DFT results

Within r²SCAN, a neutral Sc vacancy in Sc5Hf3N8 (space group R-3m) (site 9d at 0.5 0 0.5, Sc-rich) is found to have a ΔE_f of 3.95 eV.
Within r²SCAN, a (110)-oriented surface of AuCu3-type YSn3 (terminated by half a layer of YSn over 2 Sn) is found to have a work function φ of 3.69 eV.
Within HSE, Be on B's site in BaGa(BO3)F2 (space group P63/m) is found to have a charge-state transition level (0/-) referenced to the VBM of 1.39 eV and a charge-state transition level (0/-) under the CBM of 5.82 eV.
Within r²SCAN+U+rVV10, TiCl2F (space group Immm) is found to have an average volume per atom of 20.3 Å³/atom.
A chemically disordered alloy of AlN1−xAsx (x = 0.033) (space group P63mc) was studied in r²SCAN, where its average volume per atom equals 10.7 Å³/atom.
A chemically disordered alloy of CdxMg1−xCN2 (x = 0.733) (space group R-3m) was studied in HSE, where its separation between the VBM and the conduction-band edge close to wave vector (0.46, 0, 0.84) equals 4.01 eV.
AcHBrCl (space group R3m) was studied in r²SCAN+rVV10, where its layer height h from lowest to highest nucleus equals 3.79 Å, its single-layer strain on separation from the parent crystal equals -0.2 %, its interlayer spacing in the crystal equals 6.65 Å and its shortest interlayer contact distance d_min equals 3.79 Å.
Within r²SCAN with HSE06 band edges, Mn_{Ca} in zircon-type CaCrO4 (at the allowed chemical potentials that minimize its formation energy) is found to have a ΔH_f (E_F = E_VBM + E_g/2) of 1.44 eV.
Within r²SCAN+rVV10, a (010)-oriented surface of C16H10AgClN2O4 (space group Pc) (terminated by O over 2 H (out of C2H2N2), 2 C (out of C2H), ClO (out of C2H2ClO), C2H2O2, C2H2 (out of C2H2ClO), H (out of C2H), H, AgC2, 2 C, C2N2 (out of C2H2N2) and CH2, from the bulk band edges) is found to have an electron affinity (EA) of 5.12 eV.
Within r²SCAN, a (013)-oriented surface of Fe7Co (space group Immm) (terminated by half a layer of Fe over Fe, Fe, Fe and Co) is found to have a surface energy per unit area of 2.57 J/m^2.
Within r²SCAN, the (10-11) surface of YNiCu4 (space group P-6m2) (ending in YCu2 over Ni and, on the other side, ending in Cu over Cu and Ni) is found to have a surface energy γ̄ (mean of top and bottom surfaces) of 1.73 J/m^2 and an average isotropic surface stress (positive = tensile) of 1.5 N/m.
Ni_{Mg} in anti-bixbyite Mg3P2 was studied in r²SCAN with HSE06 band edges (remark: further charges may be stable), where its charge-state transition level (+/0) referenced to the VBM equals 0.58 eV, its charge-state transition level (+/0) under the CBM equals 1.66 eV, its charge-state transition level (0/-) referenced to the VBM equals 1.67 eV and its charge-state transition level (0/-) under the CBM equals 0.58 eV.
Vac_{Cd} in HgCd2SeS2 (space group Cmc21) (at the allowed chemical potentials that minimize its formation energy) was studied in r²SCAN+rVV10 with HSE06 band edges, where its formation energy in the +4 charge state with the Fermi level at the valence band maximum equals 1.07 eV, its formation energy in the +2 charge state with the Fermi level at the valence band maximum equals 0.84 eV, its formation energy in the +1 charge state with the Fermi level at the valence band maximum equals 1.70 eV, its formation energy in the 0 charge state with the Fermi level at the valence band maximum equals 1.86 eV and its formation energy in the -2 charge state with the Fermi level at the valence band maximum equals 3.27 eV.
A (11-20)-oriented surface of NaSr3TaO6 (space group R-3c) (terminated by 2 Sr over 2 O) was studied in r²SCAN, where its directionally averaged tensile surface stress equals 0.6 N/m.
A (10-10)-oriented surface of Pd25Ge9 (space group P-3) (terminated by Pd over 2 Pd) was studied in r²SCAN, where its work function φ equals 4.80 eV.
Within r²SCAN with HSE06 band edges, Vac_{Zn} in ordered Mg0.25Zn0.75O (space group Cm) (crystallographic site 2a located at 0.5, 0, 0.49) (remark: further charges may be stable) is found to have a charge-state transition level (-/2-) referenced to the VBM of 1.82 eV and a charge-state transition level (-/2-) under the CBM of 1.25 eV.